Relaxed structures from a DFT study of interstitial Cu at the Te core of the Frank partial of interstitial type in CdTe (F-43m)

They can include metastable forms and reference structures, such as a clean host or a free molecule. Learned potentials proposed many of the starting structures, and made any amorphous part.

The defect in the dipole's cell (Cd312CuTe312, charge +3), relaxed in r2SCAN:
625
Lattice="24.1519 -24.6526 0.0031 23.9229 24.6526 -0.1369 0 0 18.5481" pbc="T T T"
Cd 36.128 -7.987 -0.074
Cd 38.871 -4.855 -0.056
Cd 30.839 -3.46 -0.075
Cd 25.347 0.454 -0.069
Te 33.528 3.332 -0.101
Cd 19.748 4.257 -0.053
Te 19.871 7.136 -0.077
Te 14.621 11.62 -0.066
Cd 17.398 12.171 -0.082
Te 28.07 18.462 -0.131
Cd 25.491 -22.229 0.034
Cd 27.921 -18.44 -0.014
Te 27.921 -15.623 -0.028
Cd 30.615 -14.789 -0.024
Te 30.627 -11.968 -0.048
Cd 12.03 -8.107 0.007
Te 12.19 -5.273 0.022
Cd 6.758 -5.112 0.016
Te 6.701 -2.287 -0.006
Cd 4.042 -1.384 0.004
Cd 17.015 0.33 -0.027
Te 17.019 3.331 0.006
Te 11.852 8.467 0.005
Cd 14.676 8.752 -0.043
Te 3.973 1.434 0.058
Cd 11.783 5.704 0.394
Cd 37.086 -0.254 0.705
Cd 40.557 -1.434 2.134
Cd 13.329 -0.877 2.07
Cd 45.488 2.394 2.138
Cd 34.556 8.701 2.127
Cd 32.087 -7.421 2.248
Te 40.233 -5.811 2.229
Cd 43.001 -5.197 2.197
Te 15.993 -4.626 2.236
Te 24.034 -4.236 2.25
Cd 26.738 -3.327 2.25
Te 43.15 -2.386 2.178
Cd 7.975 -1.174 2.204
Te 18.549 -0.507 2.242
Te 26.782 -0.471 2.235
Cd 29.497 0.446 2.227
Cd 21.247 0.473 2.237
Te 40.479 1.365 2.182
Te 8.214 1.61 2.188
Te 21.201 3.333 2.241
Te 29.446 3.301 2.227
Cd 23.932 4.231 2.236
Cd 32.121 4.301 2.234
Cd 15.605 4.578 2.228
Te 37.385 4.556 2.213
Cd 39.97 5.795 2.179
Te 23.97 7.078 2.23
Te 32.107 7.19 2.195
Cd 26.671 8.02 2.219
Cd 18.591 8.212 2.237
Te 26.728 10.866 2.207
Te 18.636 11.071 2.236
Te 34.686 11.542 2.161
Cd 21.369 11.852 2.218
Cd 29.391 11.892 2.195
Cd 13.336 12.725 2.248
Te 21.402 14.69 2.209
Te 29.449 14.744 2.188
Cd 24.094 15.591 2.194
Cd 16.079 16.012 2.223
Cd 32.033 15.951 2.184
Te 24.084 18.424 2.182
Cd 26.737 19.406 2.179
Cd 24.082 23.219 2.164
Te 24.191 -23.263 2.3
Te 21.372 -19.447 2.295
Cd 24.003 -18.427 2.296
Te 15.999 -16.049 2.311
Te 31.92 -15.773 2.286
Te 23.949 -15.604 2.288
Cd 18.6 -14.877 2.292
Cd 26.61 -14.648 2.283
Te 34.681 -12.345 2.273
Te 18.642 -12.046 2.284
Te 26.621 -11.82 2.276
Cd 13.283 -11.73 2.3
Cd 29.325 -10.974 2.272
Cd 21.264 -10.923 2.277
Te 37.421 -9.054 2.252
Te 13.428 -8.889 2.321
Te 21.311 -8.076 2.266
Te 29.344 -8.134 2.262
Cd 15.936 -7.492 2.269
Cd 23.983 -7.088 2.263
Te 8.206 -5.869 2.312
Cd 10.756 -4.579 2.329
Te 32.102 -4.545 2.253
Cd 34.889 -4.002 2.27
Cd 18.574 -3.393 2.267
Te 2.794 -2.411 2.313
Te 34.742 -1.012 2.306
Cd 5.478 2.396 2.259
Te 12.847 3.981 2.312
Te 5.043 5.196 2.292
Cd 7.689 6.068 2.292
Te 15.837 7.489 2.253
Cd 10.523 9.49 2.298
Cd 37.737 1.84 2.649
Te 10.74 -1.751 2.713
Te 38.987 -2.084 4.401
Cd 36.793 -0.283 4.375
Cd 11.84 5.583 4.358
Cd 38.883 -4.9 4.546
Te 6.748 -2.257 4.521
Cd 44.389 -1.429 4.519
Te 14.665 -0.922 4.528
Te 22.667 -0.456 4.545
Te 4.021 1.437 4.515
Te 44.315 1.377 4.487
Te 17.049 3.388 4.508
Te 33.572 3.356 4.539
Cd 19.8 4.279 4.548
Te 41.387 5.062 4.488
Cd 35.855 5.193 4.518
Te 28.056 7.091 4.534
Cd 22.606 8.017 4.549
Te 35.932 8.012 4.488
Cd 30.725 8.121 4.516
Cd 14.654 8.737 4.541
Cd 38.481 9.33 4.482
Te 22.679 10.864 4.537
Te 30.766 10.986 4.512
Cd 25.372 11.797 4.525
Cd 33.305 12.312 4.499
Te 25.415 14.638 4.514
Te 17.362 15.003 4.549
Cd 28.078 15.63 4.504
Cd 20.116 15.68 4.53
Te 20.118 18.502 4.525
Te 28.078 18.47 4.49
Cd 22.805 19.395 4.509
Te 22.851 22.224 4.498
Cd 25.518 -22.242 4.562
Te 25.287 -19.421 4.608
Cd 20.076 -18.507 4.617
Cd 27.924 -18.449 4.607
Te 19.99 -15.701 4.612
Te 27.914 -15.631 4.598
Cd 30.607 -14.8 4.594
Cd 22.627 -14.652 4.606
Te 14.682 -12.493 4.621
Te 30.619 -11.978 4.593
Te 22.625 -11.822 4.6
Cd 33.371 -11.336 4.594
Cd 17.245 -11.213 4.596
Cd 25.297 -10.856 4.594
Te 9.508 -9.495 4.638
Te 33.345 -8.49 4.58
Te 17.339 -8.365 4.572
Te 25.337 -8.015 4.587
Cd 36.125 -8 4.583
Cd 19.939 -7.176 4.586
Cd 28.04 -7.128 4.584
Cd 6.761 -5.09 4.596
Te 36.062 -5.102 4.619
Te 19.983 -4.313 4.566
Te 28.1 -4.273 4.576
Cd 14.652 -3.845 4.601
Cd 30.835 -3.466 4.582
Cd 22.659 -3.313 4.568
Cd 4.066 -1.384 4.614
Te 30.84 -0.565 4.574
Cd 17.222 0.476 4.561
Cd 25.381 0.457 4.553
Cd 41.687 2.275 4.567
Te 25.338 3.308 4.554
Cd 28.046 4.24 4.551
Te 9.043 5.166 4.601
Te 19.877 7.15 4.559
Te 11.84 8.386 4.57
Te 14.608 11.603 4.567
Cd 17.385 12.166 4.551
Cd 12.04 -8.149 4.654
Te 12.164 -5.298 4.678
Cd 33.476 0.438 4.764
Cd 9.102 2.385 4.767
Cu 10.747 -1.732 5.167
Cd 37.77 2.014 5.612
Cd 40.453 -1.364 6.688
Cd 12.969 -0.308 6.683
Te 11.477 2.141 6.742
Cd 42.967 -5.177 6.835
Te 43.049 -2.359 6.811
Te 40.265 1.4 6.82
Cd 45.566 2.397 6.79
Cd 32.125 4.313 6.836
Te 13.006 4.488 6.825
Te 37.37 4.503 6.795
Cd 39.923 5.803 6.768
Te 32.102 7.197 6.843
Cd 26.676 8.024 6.85
Cd 34.554 8.7 6.85
Te 26.727 10.869 6.843
Te 34.685 11.538 6.834
Cd 29.392 11.893 6.829
Te 21.4 14.676 6.846
Te 29.444 14.745 6.824
Cd 24.093 15.583 6.835
Cd 32.02 15.969 6.801
Te 24.1 18.418 6.825
Cd 26.755 19.402 6.809
Cd 24.13 23.232 6.799
Te 24.266 -23.25 6.893
Te 21.382 -19.448 6.933
Te 29.198 -19.421 6.93
Cd 24.007 -18.421 6.921
Te 15.986 -16.043 6.935
Te 31.906 -15.782 6.916
Te 23.958 -15.598 6.921
Cd 18.591 -14.877 6.926
Cd 26.618 -14.638 6.913
Te 34.682 -12.397 6.894
Te 18.631 -12.044 6.919
Te 26.633 -11.808 6.911
Cd 21.254 -10.926 6.918
Cd 29.335 -10.945 6.907
Te 37.423 -9.084 6.892
Te 21.302 -8.077 6.91
Te 29.38 -8.102 6.901
Cd 15.968 -7.57 6.907
Cd 32.127 -7.361 6.904
Cd 23.973 -7.087 6.903
Te 8.154 -5.847 6.933
Te 40.202 -5.794 6.885
Te 16.072 -4.705 6.876
Te 32.176 -4.476 6.895
Te 24.024 -4.236 6.895
Cd 34.93 -3.722 6.893
Cd 18.622 -3.395 6.888
Cd 26.728 -3.328 6.893
Te 2.838 -2.412 6.932
Cd 7.935 -1.358 6.871
Te 35.112 -0.751 6.891
Te 18.616 -0.505 6.852
Te 26.751 -0.472 6.892
Cd 29.457 0.436 6.893
Cd 21.308 0.481 6.871
Cd 5.056 2.423 6.927
Te 21.206 3.34 6.869
Te 29.45 3.297 6.869
Cd 23.94 4.234 6.872
Cd 15.977 4.533 6.871
Cd 7.724 6.067 6.912
Te 23.974 7.081 6.867
Te 15.795 7.449 6.88
Cd 18.574 8.195 6.873
Cd 10.516 9.424 6.872
Te 18.622 11.052 6.868
Cd 21.36 11.837 6.855
Cd 13.333 12.7 6.889
Cd 16.073 16.027 6.867
Cd 13.291 -11.759 6.955
Te 13.441 -8.92 6.964
Cd 10.708 -4.582 6.972
Te 7.702 1.431 6.989
Te 10.657 -1.781 7.598
Te 14.717 -0.988 8.869
Te 39.056 -2.028 9.088
Cd 44.373 -1.411 9.111
Cd 33.563 0.428 9.142
Te 44.247 1.397 9.076
Cd 41.62 2.373 9.095
Te 41.359 5.136 9.101
Cd 11.739 5.721 9.104
Te 35.986 7.853 9.126
Cd 38.488 9.289 9.135
Cd 33.274 12.354 9.135
Cd 28.071 15.619 9.145
Te 20.123 18.507 9.14
Te 28.059 18.457 9.138
Cd 22.806 19.413 9.135
Te 22.845 22.246 9.108
Te 25.269 -19.411 9.246
Cd 20.077 -18.497 9.246
Cd 27.904 -18.433 9.237
Te 19.989 -15.691 9.245
Te 27.911 -15.619 9.235
Cd 30.604 -14.787 9.225
Cd 22.629 -14.652 9.238
Te 30.626 -11.97 9.223
Te 22.625 -11.822 9.235
Cd 33.392 -11.379 9.228
Cd 17.244 -11.236 9.247
Cd 25.297 -10.855 9.227
Te 33.354 -8.519 9.214
Te 17.343 -8.386 9.237
Te 25.336 -8.014 9.221
Cd 36.127 -7.99 9.201
Cd 19.933 -7.172 9.232
Cd 28.039 -7.126 9.214
Te 36.059 -5.088 9.182
Cd 38.87 -4.856 9.221
Te 19.973 -4.306 9.222
Te 28.104 -4.271 9.21
Cd 14.642 -3.887 9.165
Cd 30.837 -3.459 9.205
Cd 22.651 -3.313 9.217
Te 6.72 -2.307 9.241
Te 30.892 -0.561 9.192
Te 22.643 -0.454 9.216
Cd 17.234 0.395 9.168
Cd 25.358 0.458 9.216
Te 3.867 1.396 9.242
Cd 9.336 2.315 9.159
Te 17.093 3.339 9.21
Te 25.329 3.308 9.198
Te 33.527 3.332 9.177
Cd 28.04 4.242 9.183
Cd 19.843 4.274 9.202
Cd 35.868 4.982 9.154
Te 9.027 5.1 9.224
Te 19.867 7.145 9.196
Te 28.043 7.092 9.173
Cd 22.6 8.014 9.183
Cd 30.709 8.118 9.16
Te 11.846 8.485 9.217
Cd 14.678 8.733 9.207
Te 22.671 10.86 9.177
Te 30.757 10.987 9.15
Te 14.621 11.6 9.206
Cd 25.367 11.787 9.164
Cd 17.397 12.165 9.187
Te 25.409 14.628 9.156
Te 17.369 14.999 9.179
Cd 20.121 15.684 9.162
Cd 25.403 -22.232 9.256
Te 14.682 -12.523 9.278
Te 9.485 -9.464 9.266
Cd 12.035 -8.165 9.281
Te 12.16 -5.324 9.282
Cd 6.746 -5.128 9.274
Cd 4.054 -1.421 9.275
Cd 37.087 -0.261 9.986
Te 11.852 1.975 11.052
Cd 13.477 -0.483 11.275
Cd 40.561 -1.434 11.41
Te 7.792 1.486 11.433
Cd 45.471 2.39 11.409
Te 13.008 4.494 11.412
Cd 34.554 8.704 11.405
Te 34.682 11.545 11.439
Cd 24.1 23.219 11.441
Te 29.183 -19.425 11.546
Te 31.914 -15.776 11.535
Te 26.618 -11.82 11.548
Cd 29.321 -10.974 11.543
Te 37.413 -9.077 11.524
Te 29.342 -8.135 11.535
Cd 15.945 -7.539 11.543
Cd 32.088 -7.43 11.531
Cd 23.98 -7.087 11.542
Te 40.231 -5.823 11.503
Cd 42.999 -5.2 11.473
Te 16.017 -4.677 11.505
Te 32.102 -4.552 11.53
Te 24.03 -4.235 11.535
Cd 34.888 -4.006 11.544
Cd 18.576 -3.398 11.536
Cd 26.735 -3.326 11.53
Te 43.154 -2.389 11.454
Cd 7.993 -1.296 11.535
Te 18.52 -0.507 11.541
Te 26.775 -0.47 11.524
Cd 29.491 0.447 11.507
Cd 21.23 0.465 11.529
Te 40.498 1.365 11.461
Cd 5.141 2.416 11.523
Te 21.186 3.328 11.539
Te 29.442 3.301 11.506
Cd 23.924 4.226 11.519
Cd 32.118 4.301 11.511
Cd 15.952 4.564 11.529
Te 37.391 4.551 11.489
Cd 39.974 5.792 11.457
Cd 7.701 6.08 11.536
Te 23.963 7.074 11.504
Te 32.106 7.19 11.472
Te 15.814 7.469 11.535
Cd 26.666 8.018 11.494
Cd 18.589 8.208 11.522
Te 26.725 10.864 11.482
Te 18.622 11.061 11.512
Cd 21.36 11.845 11.497
Cd 29.388 11.894 11.47
Cd 13.326 12.702 11.522
Te 21.395 14.684 11.485
Te 29.448 14.746 11.463
Cd 24.088 15.589 11.472
Cd 16.07 16 11.498
Cd 32.029 15.967 11.464
Te 24.085 18.424 11.458
Cd 26.741 19.402 11.46
Te 24.174 -23.264 11.564
Te 21.363 -19.45 11.567
Cd 23.992 -18.426 11.565
Te 16.002 -16.052 11.593
Te 23.945 -15.604 11.56
Cd 18.603 -14.877 11.572
Cd 26.605 -14.648 11.554
Te 34.685 -12.429 11.551
Te 18.64 -12.046 11.568
Cd 13.278 -11.726 11.587
Cd 21.262 -10.923 11.557
Te 13.415 -8.886 11.618
Te 21.307 -8.075 11.55
Te 8.193 -5.852 11.583
Cd 10.756 -4.576 11.61
Te 2.815 -2.414 11.599
Te 34.74 -1.016 11.581
Cd 10.537 9.385 11.604
Te 10.816 -1.722 11.676
Cd 37.754 1.836 11.921
Cd 36.794 -0.282 13.646
Te 38.986 -2.088 13.673
Cd 38.88 -4.904 13.818
Cd 14.645 -3.836 13.832
Cd 22.64 -3.313 13.849
Cd 44.396 -1.427 13.792
Te 14.54 -0.988 13.803
Te 30.84 -0.566 13.848
Te 22.632 -0.455 13.844
Cd 25.353 0.454 13.836
Te 44.336 1.379 13.78
Cd 41.706 2.272 13.848
Te 25.323 3.304 13.838
Te 33.573 3.357 13.813
Cd 28.034 4.237 13.828
Te 41.393 5.058 13.765
Cd 35.859 5.191 13.791
Te 19.862 7.134 13.838
Te 28.051 7.088 13.808
Cd 22.593 8.006 13.824
Te 35.935 8.011 13.762
Cd 30.72 8.123 13.791
Cd 38.482 9.334 13.76
Te 22.673 10.855 13.812
Te 30.765 10.989 13.786
Te 14.583 11.564 13.84
Cd 25.367 11.791 13.799
Cd 17.359 12.144 13.832
Cd 33.301 12.326 13.774
Te 25.413 14.634 13.788
Te 17.35 14.984 13.823
Cd 28.075 15.627 13.782
Cd 20.103 15.671 13.806
Te 20.118 18.496 13.799
Te 28.079 18.467 13.771
Cd 22.805 19.395 13.787
Te 22.859 22.227 13.773
Cd 25.427 -22.244 13.869
Te 25.275 -19.419 13.878
Cd 20.081 -18.507 13.897
Cd 27.912 -18.444 13.872
Te 19.995 -15.701 13.891
Te 27.91 -15.627 13.868
Cd 30.603 -14.8 13.852
Cd 22.632 -14.655 13.885
Te 14.682 -12.488 13.904
Te 30.624 -11.978 13.857
Te 22.626 -11.824 13.877
Cd 33.389 -11.378 13.869
Cd 17.245 -11.207 13.881
Cd 25.298 -10.86 13.871
Te 9.504 -9.479 13.914
Te 33.348 -8.523 13.851
Te 17.33 -8.36 13.87
Cd 12.012 -8.081 13.933
Te 25.336 -8.019 13.862
Cd 36.122 -8.009 13.855
Cd 19.928 -7.167 13.866
Cd 28.039 -7.132 13.859
Cd 6.766 -5.098 13.898
Te 36.06 -5.111 13.891
Te 19.963 -4.304 13.853
Te 28.099 -4.277 13.852
Cd 30.833 -3.467 13.855
Te 6.779 -2.272 13.877
Cd 4.102 -1.393 13.9
Cd 17.089 0.375 13.873
Te 3.913 1.424 13.854
Cd 8.836 2.274 13.891
Te 17.01 3.345 13.883
Cd 19.772 4.257 13.859
Te 8.899 5.1 13.873
Cd 11.688 5.343 13.93
Te 11.819 8.219 13.871
Cd 14.612 8.7 13.866
Te 12.118 -5.235 13.98
Cd 33.475 0.439 14.037
Te 11.64 1.874 14.099
Cd 11.543 -0.987 14.288
Cd 37.777 2.011 14.885
Cd 40.451 -1.367 15.959
Cd 39.927 5.801 16.042
Cd 42.965 -5.179 16.107
Te 43.048 -2.36 16.079
Te 40.272 1.397 16.093
Cd 45.575 2.396 16.098
Te 29.448 3.296 16.14
Cd 32.124 4.314 16.107
Te 37.374 4.5 16.069
Te 23.966 7.072 16.139
Te 32.102 7.199 16.115
Cd 26.668 8.018 16.123
Cd 34.553 8.707 16.119
Te 26.726 10.865 16.116
Te 18.628 11.064 16.145
Te 34.686 11.546 16.103
Cd 21.365 11.844 16.131
Cd 29.389 11.893 16.104
Te 21.404 14.681 16.118
Te 29.447 14.746 16.099
Cd 24.096 15.589 16.109
Cd 16.069 16.023 16.141
Cd 32.023 15.979 16.087
Te 24.106 18.423 16.1
Cd 26.762 19.409 16.093
Cd 24.135 23.234 16.076
Te 24.277 -23.247 16.24
Te 21.39 -19.449 16.212
Te 29.177 -19.405 16.204
Cd 24.016 -18.423 16.204
Te 15.991 -16.045 16.208
Te 31.907 -15.733 16.184
Te 23.965 -15.6 16.199
Cd 18.593 -14.873 16.203
Cd 26.628 -14.644 16.197
Te 34.69 -12.45 16.17
Te 18.631 -12.04 16.201
Te 26.638 -11.813 16.185
Cd 13.282 -11.725 16.225
Cd 29.341 -10.954 16.177
Cd 21.255 -10.923 16.193
Te 37.419 -9.089 16.164
Te 13.422 -8.886 16.233
Te 21.298 -8.075 16.185
Te 29.383 -8.109 16.171
Cd 15.947 -7.526 16.195
Cd 32.13 -7.364 16.164
Cd 23.97 -7.089 16.177
Te 8.17 -5.84 16.231
Te 40.2 -5.798 16.156
Te 16.023 -4.671 16.162
Te 32.178 -4.479 16.163
Te 24.017 -4.238 16.169
Cd 34.931 -3.724 16.164
Cd 18.573 -3.381 16.168
Cd 26.721 -3.332 16.167
Te 2.844 -2.405 16.215
Cd 8.057 -1.395 16.223
Te 35.113 -0.752 16.161
Te 18.513 -0.499 16.184
Te 26.747 -0.476 16.161
Cd 29.453 0.435 16.165
Cd 21.215 0.466 16.156
Te 7.648 1.406 16.236
Cd 5.043 2.44 16.216
Te 21.17 3.329 16.174
Cd 23.907 4.223 16.154
Cd 7.689 6.13 16.192
Te 15.817 7.48 16.177
Cd 18.585 8.21 16.16
Cd 10.547 9.351 16.168
Cd 13.328 12.696 16.164
Cd 10.681 -4.461 16.311
Cd 15.884 4.549 16.251
Te 12.959 4.633 16.472
Te 10.757 -1.682 16.806
Te 12 2.071 17.016
Te 14.481 -0.872 18.165
Cd 9.337 2.486 18.179
Cd 14.642 -3.703 18.442
Te 39.053 -2.027 18.359
Cd 44.367 -1.412 18.382
Cd 33.566 0.428 18.413
Te 44.239 1.396 18.367
Cd 41.614 2.375 18.373
Cd 35.867 4.985 18.423
Te 41.363 5.138 18.376
Te 28.043 7.091 18.445
Te 35.986 7.856 18.394
Cd 30.708 8.119 18.432
Cd 38.486 9.296 18.4
Te 22.675 10.856 18.449
Te 30.76 10.988 18.423
Cd 25.369 11.787 18.436
Cd 33.278 12.355 18.407
Te 25.414 14.629 18.427
Cd 28.075 15.624 18.418
Cd 20.125 15.687 18.435
Te 20.123 18.509 18.412
Cd 22.805 19.413 18.408
Te 22.837 22.244 18.378
Te 25.283 -19.411 18.529
Cd 20.083 -18.498 18.522
Te 19.994 -15.692 18.519
Cd 22.634 -14.653 18.514
Te 14.682 -12.516 18.536
Te 22.63 -11.823 18.507
Cd 33.391 -11.368 18.471
Cd 17.238 -11.215 18.522
Cd 25.302 -10.858 18.501
Te 9.5 -9.462 18.541
Te 33.354 -8.51 18.477
Te 17.33 -8.364 18.515
Te 25.34 -8.017 18.491
Cd 19.926 -7.164 18.503
Cd 28.043 -7.131 18.484
Te 36.06 -5.084 18.455
Te 19.957 -4.302 18.491
Te 28.107 -4.275 18.479
Cd 22.635 -3.316 18.488
Te 30.896 -0.561 18.46
Te 22.632 -0.458 18.468
Te 25.329 3.305 18.465
Cd 28.039 4.241 18.454
Te 9.022 5.234 18.506
Cd 22.597 8.007 18.458
Te 17.373 15.006 18.453
